First-principles data

orthorhombic C10H8N6Se2Zn (Cmce, #64) / r2SCAN+rVV10 / mean Bader basin volume (Zn): 9.5 Å³ / mean Bader basin volume (C): 9.9 Å³ / mean Bader basin volume (N): 15.4 Å³ / mean Bader basin volume (H): 5.8 Å³ / mean Bader basin volume (Se): 37.9 Å³
cubic Ti2RhAl (F-43m, #216) / r2SCAN / mean Bader basin volume (Ti): 11.5 Å³ / mean Bader basin volume (Rh): 26.1 Å³ / mean Bader basin volume (Al): 11.5 Å³
monoclinic C10H4O2S2 (P2_1/c, #14) / r2SCAN+rVV10 / mean Bader basin volume (C): 10.1 Å³ / mean Bader basin volume (H): 5.7 Å³ / mean Bader basin volume (O): 17.6 Å³ / mean Bader basin volume (S): 23.0 Å³
Y3CuSi2 (Pnma) / r2SCAN / mean Bader basin volume (Y): 17.4 Å³ / mean Bader basin volume (Cu): 20.2 Å³ / mean Bader basin volume (Si): 30.9 Å³
TiTa3Co2 (Fmm2) / r2SCAN / mean Bader basin volume (Ti): 10.4 Å³ / mean Bader basin volume (Ta): 16.8 Å³ / mean Bader basin volume (Co): 14.8 Å³
monoclinic Cu5PtCl12 (C2/m, #12) / r2SCAN+U+rVV10 / mean Bader basin volume (Cu): 11.5 Å³ / mean Bader basin volume (Pt): 14.2 Å³ / mean Bader basin volume (Cl): 25.4 Å³
monoclinic CsUO3Br (P2_1/m, #11) / r2SCAN+rVV10 / mean Bader basin volume (Cs): 35.8 Å³ / mean Bader basin volume (U): 15.3 Å³ / mean Bader basin volume (O): 16.2 Å³ / mean Bader basin volume (Br): 38.9 Å³
triclinic C6H18Cl3InO3S3 (P-1, #2) / r2SCAN+rVV10 / mean Bader basin volume (In): 12.7 Å³ / mean Bader basin volume (H): 6.1 Å³ / mean Bader basin volume (C): 11.0 Å³ / mean Bader basin volume (O): 15.7 Å³ / mean Bader basin volume (S): 16.2 Å³ / mean Bader basin volume (Cl): 32.9 Å³
monoclinic BaAs2 (Pc, #7) / r2SCAN+rVV10 / mean Bader basin volume (Ba): 27.8 Å³ / mean Bader basin volume (As): 30.2 Å³
cubic Ag2ZrAl (Fm-3m, #225) / r2SCAN / mean Bader basin volume (Ag): 21.8 Å³ / mean Bader basin volume (Zr): 14.6 Å³ / mean Bader basin volume (Al): 13.7 Å³
trigonal Hf3InCN (P-3m1, #164) / r2SCAN / mean Bader basin volume (Hf): 13.3 Å³ / mean Bader basin volume (In): 26.6 Å³ / mean Bader basin volume (C): 13.8 Å³ / mean Bader basin volume (N): 12.3 Å³
tetragonal YPd4In3 (P4/mmm, #123) / r2SCAN / mean Bader basin volume (Y): 14.1 Å³ / mean Bader basin volume (Pd): 20.1 Å³ / mean Bader basin volume (In): 17.6 Å³